First-principles data

formula & symmetry & theory & result \\
\hline
Sr$_{6}$PdAg$_{5}$ & Cmmm, No. 65 & r2SCAN & average atomic basin volume of strontium from Bader analysis 21.0 Å^3; average atomic basin volume of palladium from Bader analysis 37.3 Å^3; average atomic basin volume of silver from Bader analysis 36.5 Å^3 \\
La$_{3}$YCu$_{4}$ & P4/mmm, No. 123 & r2SCAN & zz component of the Y electric-field-gradient tensor in its principal axis system 4.44 ×10²¹ V/m²; EFG asymmetry parameter η at the Y site 0.00 \\
CaPtInSn & Cmc2$_{1}$, No. 36 & r2SCAN & zz component of the Ca electric-field-gradient tensor in its principal axis system -2.75 ×10²¹ V/m²; EFG asymmetry parameter η at the Ca site 0.99; absolute value of the nuclear quadrupole coupling constant of calcium 2.72 MHz; highest ν$_{NQR}$(Ca) 0.521 MHz; zz component of the In electric-field-gradient tensor in its principal axis system 8.82 ×10²¹ V/m²; EFG asymmetry parameter η at the In site 0.06 \\
La3IrGa3Ge2 & P-62m & r2SCAN & CIE L* 78; CIELAB a* -2; b* value 0.00; CIELAB chroma 2 \\